Within LAK on r2SCAN geometries, an O atom (bonded to 1 In, 1 Ga and 1 Zn; 3.51 Å from the defect) at interstitial H (charge -1; as H on metal; nearest metals Ga at 1.6 Å, In at 2.9 Å, Zn at 2.9 Å, In at 3.1 Å and Zn at 3.1 Å) in a-InGaZnO4 at a low density of 4.75 g/cm³ (remark: such values missed their lab check; a learned potential made the glass; the structure isn't a minimum in HSE06; usually not the lowest form at this charge; includes a lasting rearrangement of the glass) is found to have a nuclear quadrupole coupling constant C_Q of ¹⁷O of 4.64 MHz. the reaction Al(N(CH3)2)2(EtCp)* → Al(N(CH3)2)(EtCp)* + N(CH3)2* on Al/Co-terminated CoAl(110) was studied in r2SCAN+rVV10//rev-vdW-DF2 (remark: this method puts whole depositions too far uphill; the slab's lower magnetic state isn't used), where its reaction energy with each species adsorbed separately equals -0.03 eV.